DFT results

Q: What does r²SCAN give for Ir-193 Moessbauer spectrometry of LaIrPt [Imma, No. 74]?
A: The Ir Mössbauer isomer shift with respect to iridium metal is 0.65 mm/s.

Task: estimate the r²SCAN result for Ir-193 Moessbauer spectrometry of SrLaIr4Ge4 [P4/mmm, No. 123].
Answer: Ir Mössbauer isomer shift with respect to iridium metal -0.69 mm/s

Task: estimate the r²SCAN result for Ir-193 Moessbauer spectrometry of Sr3ScIrO6 [R-3c, No. 167].
Answer: Ir Mössbauer isomer shift with respect to iridium metal -1.54 mm/s

Q: What does r2SCAN+rVV10 give for Ir-193 Moessbauer spectrometry of Cs2TlIrBr6 [Fm-3m, No. 225]?
A: The Ir Mössbauer isomer shift with respect to iridium metal is -2.02 mm/s and the QS(Ir) is 0.00 mm/s.

Q: What does r²SCAN give for Ir-193 Moessbauer spectrometry of WIrPt [Imm2, No. 44]?
A: The Ir Mössbauer isomer shift with respect to iridium metal is 0.29 mm/s.

Task: estimate the r²SCAN result for Ir-193 Moessbauer spectrometry of NbNi2Ir [Cmcm, No. 63].
Answer: Ir Mössbauer isomer shift with respect to iridium metal 1.25 mm/s

Q: What does r²SCAN give for Ir-193 Moessbauer spectrometry of Sc4IrSb [P21/m, No. 11]?
A: The Ir Mössbauer isomer shift with respect to iridium metal is 2.31 mm/s.

Task: estimate the r²SCAN result for Ir-193 Moessbauer spectrometry of YIr2Ga3 [Cmcm, No. 63].
Answer: Ir Mössbauer isomer shift with respect to iridium metal -0.22 mm/s

Q: What does r²SCAN give for the 193Ir Mössbauer spectrum of LaIrPdGa2 [P4/nmm]?
A: The Ir Mössbauer isomer shift with respect to iridium metal is 0.91 mm/s.

Task: estimate the r²SCAN result for the 193Ir Mössbauer spectrum of SrIr2Al10 [Cmcm].
Answer: Ir Mössbauer isomer shift with respect to iridium metal 0.13 mm/s

Q: What does r²SCAN give for Ir-193 Moessbauer spectrometry of Zr4IrBi2 [I4/mcm, No. 140]?
A: The Ir Mössbauer isomer shift with respect to iridium metal is 2.06 mm/s.

Q: What does r²SCAN give for Ir-193 Moessbauer spectrometry of Sc2IrSn [P4/mmm, No. 123]?
A: The Ir Mössbauer isomer shift with respect to iridium metal is 1.29 mm/s.

Q: What does r²SCAN give for Ir-193 Moessbauer spectrometry of La5Ir2Au2 [Cmce, No. 64]?
A: The Ir Mössbauer isomer shift with respect to iridium metal is 2.48 mm/s.

Task: estimate the r²SCAN result for Ir-193 Moessbauer spectrometry of MgIr4Zn8 [I4/mmm, No. 139].
Answer: Ir Mössbauer isomer shift with respect to iridium metal -0.38 mm/s

Q: What does r²SCAN give for the 193Ir Mössbauer spectrum of Zr2TiIr2In3 [Amm2]?
A: The Ir Mössbauer isomer shift with respect to iridium metal is 1.50 mm/s.

Q: What does r²SCAN give for Ir-193 Moessbauer spectrometry of Co5Ir [P-62m, No. 189]?
A: The Ir Mössbauer isomer shift with respect to iridium metal is 0.99 mm/s.

Task: estimate the r²SCAN result for the 193Ir Mössbauer spectrum of Bi2MgIrO6 [P21/c].
Answer: Ir Mössbauer isomer shift with respect to iridium metal -1.09 mm/s

Task: estimate the r²SCAN result for Ir-193 Moessbauer spectrometry of CaCoIr2Ga4 [R-3m, No. 166].
Answer: Ir Mössbauer isomer shift with respect to iridium metal 0.12 mm/s

Task: estimate the r²SCAN result for Ir-193 Moessbauer spectrometry of Hf3Co2Ir [P4/mmm, No. 123].
Answer: Ir Mössbauer isomer shift with respect to iridium metal 1.52 mm/s

Task: estimate the r²SCAN result for Ir-193 Moessbauer spectrometry of NbRhIrPt [Pmmm, No. 47].
Answer: Ir Mössbauer isomer shift with respect to iridium metal 0.46 mm/s

Q: What does r²SCAN give for Ir-193 Moessbauer spectrometry of Ca4IrZn3 [Pmm2, No. 25]?
A: The Ir Mössbauer isomer shift with respect to iridium metal is 1.69 mm/s.

Task: estimate the r²SCAN result for Ir-193 Moessbauer spectrometry of MgIrPtAl [F-43m, No. 216].
Answer: Ir Mössbauer isomer shift with respect to iridium metal -0.48 mm/s and QS(Ir) 0.00 mm/s

Q: What does r²SCAN give for Ir-193 Moessbauer spectrometry of FrIrF6 [C2/m, No. 12]?
A: The Ir Mössbauer isomer shift with respect to iridium metal is -0.35 mm/s.

Task: estimate the r²SCAN result for Ir-193 Moessbauer spectrometry of Ca2MgIr2 [C2/c, No. 15].
Answer: Ir Mössbauer isomer shift with respect to iridium metal 1.70 mm/s